Q: What does r2SCAN meta-GGA give for Cu₂NiTi (space group P4/nmm, No. 129)?
A: The lattice constant a is 3.075 Å, the lattice constant c is 10.51 Å, the ρ is 7.813 g cm⁻³, the mean distance to the closest neighbouring atom is 2.486 Å and the shortest interatomic distance d_min is 2.476 Å.

Task: estimate the r2SCAN meta-GGA result for FeBa₂O₂F₂ (space group I4/mmm, No. 139).
Answer: lattice constant a 4.017 Å, lattice constant c 14.16 Å, ρ 5.820 g cm⁻³, mean distance to the closest neighbouring atom 2.361 Å and average distance from Fe to its 4 nearest neighbors 2.009 Å

Q: What does r2SCAN meta-GGA give for AlMn₃Nb₂ (space group P6₃/mmc, No. 194)?
A: The lattice constant a is 4.965 Å, the lattice constant c is 8.055 Å, the ρ is 7.292 g cm⁻³, the mean distance to the closest neighbouring atom is 2.584 Å and the average distance from Mn to its 12 nearest neighbors is 2.692 Å.

Task: estimate the r2SCAN meta-GGA result for GaNi₂Mg (space group P4/mmm, No. 123).
Answer: lattice constant a 2.928 Å, lattice constant c 5.986 Å, ρ 6.839 g cm⁻³, mean distance to the closest neighbouring atom 2.509 Å and shortest interatomic distance d_min 2.460 Å

Q: What does r2SCAN meta-GGA give for indium incorporated on the tin sublattice (6-fold site) in Sn₄Rh₆La (space group P6̄m2, No. 187) (12.5% In)?
A: The lattice constant a is 7.555 Å, the lattice constant c is 4.100 Å, the ⟨dNN⟩ (dopant site, 6-fold coordination) is 2.708 Å and the relative change in volume per atom is 0.085 %.

Task: estimate the r2SCAN meta-GGA result for Nb2CSb (space group R-3m).
Answer: lattice constant a 3.328 Å and lattice constant c 20.19 Å

Q: What does HSE06 hybrid DFT give for sulfur incorporated on the selenium sublattice in CaCs₂Se₂ (space group C2/c, No. 15) (1 in 12)?
A: The lattice constant a is 10.89 Å, the cell parameter along the b axis is 14.30 Å, the lattice constant c is 7.360 Å, the ⟨dNN⟩ (dopant site, 2-fold coordination) is 2.711 Å and the relative change in volume per atom is -0.839 %.

Task: estimate the r2SCAN meta-GGA result for Nb2RuCo3 (space group P63/mmc).
Answer: lattice constant a 4.764 Å, lattice constant c 8.246 Å, ρ 9.500 g cm⁻³, mean distance to the closest neighbouring atom 2.508 Å and shortest interatomic distance d_min 2.311 Å

Task: estimate the r2SCAN meta-GGA result for silicon incorporated on the bismuth sublattice in BiCa₄Te₂I (space group I4/mmm, No. 139) (1 in 4).
Answer: lattice constant a 6.389 Å, lattice constant c 13.00 Å, ⟨dNN⟩ (dopant site, 6-fold coordination) 3.054 Å and relative change in volume per atom -1.214 %

Task: estimate the r2SCAN meta-GGA result for titanium incorporated on the lutetium sublattice in LuO₂ (space group C2/m, No. 12) (1 in 8).
Answer: lattice constant a 6.666 Å, cell parameter along the b axis 3.563 Å, lattice constant c 6.002 Å, ⟨dNN⟩ (dopant site, 7-fold coordination) 2.069 Å and relative change in volume per atom -2.696 %

As measured, HoH3O3 (P63/m) has a = 6.266, c = 3.553 Å.
Q: What does DFT (PBEsol) give for HoH₃O₃ (space group P6₃/m, No. 176)?
A: The lattice constant a is 6.235 Å and the lattice constant c is 3.480 Å.

Task: estimate the DFT (PBEsol) result for Na2LiRhH6 (space group Fm-3m).
Answer: lattice constant a 7.190 Å, ρ 2.893 g cm⁻³, mean distance to the closest neighbouring atom 1.860 Å and average distance from Na to its 12 nearest neighbors 2.546 Å

Task: estimate the r²SCAN+D3(BJ) result for bismuth incorporated on the zirconium sublattice in SnZrSe₄ (space group Cmc2₁, No. 36) (1 in 6).
Answer: lattice constant a 3.880 Å, cell parameter along the b axis 15.22 Å, lattice constant c 10.92 Å, ⟨dNN⟩ (dopant site, 8-fold coordination) 3.032 Å and relative change in volume per atom 1.379 %

Task: estimate the r2SCAN meta-GGA result for Hg₂MgS₃ (space group Imm2, No. 44).
Answer: lattice constant a 4.143 Å, cell parameter along the b axis 12.37 Å and lattice constant c 5.811 Å

Q: What does r2SCAN meta-GGA give for cobalt incorporated on the nickel sublattice in ZnNi₃Si₂ (space group P6/mmm, No. 191) (1 in 18)?
A: The lattice constant a is 4.913 Å, the lattice constant c is 3.687 Å, the ⟨dNN⟩ (dopant site, 10-fold coordination) is 2.388 Å and the relative change in volume per atom is -0.086 %.

Q: What does r2SCAN meta-GGA give for Ga₂In₄PAs₅ (space group C2, No. 5)?
A: The lattice constant a is 5.910 Å, the cell parameter along the b axis is 17.87 Å and the lattice constant c is 5.913 Å.

Task: estimate the HSE06+D3 result for Sb₂AsSe₂ (space group C2/m, No. 12).
Answer: lattice constant a 11.01 Å, cell parameter along the b axis 4.018 Å, lattice constant c 12.90 Å, ρ 6.091 g cm⁻³, mean distance to the closest neighbouring atom 2.557 Å and cell angle beta (conventional cell) 114.4 degrees

Q: What does r2SCAN meta-GGA give for IrB₃ (space group P6₃/mmc, No. 194)?
A: The lattice constant a is 2.929 Å and the lattice constant c is 9.184 Å.

Task: estimate the DFT (PBEsol) result for Pt₂CoFe (space group I4/mmm, No. 139).
Answer: lattice constant a 3.773 Å, lattice constant c 7.420 Å, ρ 15.87 g cm⁻³, mean distance to the closest neighbouring atom 2.646 Å and shortest interatomic distance d_min 2.646 Å

Task: estimate the r2SCAN meta-GGA result for zirconium incorporated on the aluminum sublattice in AlB₂ (space group P6/mmm, No. 191) (1 in 18).
Answer: lattice constant a 2.995 Å, lattice constant c 3.322 Å, ⟨dNN⟩ (dopant site, 12-fold coordination) 2.473 Å and relative change in volume per atom 1.765 %

Q: What does r2SCAN meta-GGA give for Zr3PtPd2Zn3 (space group P-62m)?
A: The lattice constant a is 7.155 Å, the lattice constant c is 3.522 Å, the ρ is 9.334 g cm⁻³, the mean distance to the closest neighbouring atom is 2.685 Å and the shortest interatomic distance d_min is 2.606 Å.

Q: What does r2SCAN meta-GGA give for Ag substituting for In in La2Fe2In (space group P4/mbm) (1 in 6)?
A: The lattice constant a is 7.421 Å, the lattice constant c is 4.333 Å, the ⟨dNN⟩ (dopant site, 4-fold coordination) is 3.036 Å and the relative change in volume per atom is -0.824 %.

Q: What does r2SCAN meta-GGA give for Co6BSn2 (space group Fm-3m)?
A: The lattice constant a is 7.491 Å, the ρ is 9.511 g cm⁻³, the mean distance to the closest neighbouring atom is 2.102 Å and the shortest interatomic distance d_min is 1.946 Å.

Task: estimate the r2SCAN meta-GGA result for Hf substituting for Y in Y3AuAl3Ge2 (space group P31m) (1 in 9).
Answer: lattice constant a 7.026 Å, lattice constant c 4.208 Å, ⟨dNN⟩ (dopant site, 15-fold coordination) 3.232 Å and relative change in volume per atom -1.620 %

Q: What does r2SCAN meta-GGA give for bismuth incorporated on the cadmium sublattice in chalcopyrite SnCdAs₂ (space group I4̄2d, No. 122) (1 in 8)?
A: The lattice constant a is 6.217 Å, the lattice constant c is 12.09 Å, the ⟨dNN⟩ (dopant site, 4-fold coordination) is 2.862 Å and the relative change in volume per atom is 2.653 %.

Q: What does HSE06 hybrid DFT give for K2Mo2O7 (space group P-1)?
A: The lattice constant a is 7.036 Å, the cell parameter along the b axis is 7.305 Å and the lattice constant c is 7.652 Å.

Q: What does r2SCAN meta-GGA give for rhenium incorporated on the platinum sublattice (10-fold site) in Pt₃Ge₂ (space group Cmcm, No. 63) (5.56% Re)?
A: The lattice constant a is 3.496 Å, the cell parameter along the b axis is 12.17 Å, the lattice constant c is 7.600 Å, the ⟨dNN⟩ (dopant site, 10-fold coordination) is 2.730 Å and the relative change in volume per atom is -0.136 %.

Task: estimate the r2SCAN meta-GGA result for iron incorporated on the cadmium sublattice in chalcopyrite CdSiAs₂ (space group I4̄2d, No. 122) (1 in 8).
Answer: lattice constant a 5.890 Å, lattice constant c 10.90 Å, ⟨dNN⟩ (dopant site, 4-fold coordination) 2.498 Å and relative change in volume per atom -1.381 %

Q: What does r2SCAN meta-GGA give for As substituting for P (site 2 of 4) in Ga5Al3N4P4 (space group Pm) (1 in 8)?
A: The lattice constant a is 6.093 Å, the cell parameter along the b axis is 3.505 Å, the lattice constant c is 11.57 Å, the ⟨dNN⟩ (dopant site, 4-fold coordination) is 2.330 Å and the relative change in volume per atom is 0.792 %.

Task: estimate the r2SCAN meta-GGA result for bismuth incorporated on the cadmium sublattice in ordered CdSnAs₀.₅Sb₁.₅ (space group C2, No. 5) (1 in 8).
Answer: lattice constant a 14.24 Å, cell parameter along the b axis 6.553 Å, lattice constant c 6.498 Å, ⟨dNN⟩ (dopant site, 4-fold coordination) 3.005 Å and relative change in volume per atom 2.303 %

Q: What does r2SCAN meta-GGA give for Ni₃Pt₂ (space group I4/mmm, No. 139)?
A: The lattice constant a is 2.688 Å and the lattice constant c is 17.45 Å.

Task: estimate the HSE06 hybrid DFT result for MgPb4S4Se (space group Cm).
Answer: lattice constant a 7.165 Å, cell parameter along the b axis 12.41 Å and lattice constant c 17.26 Å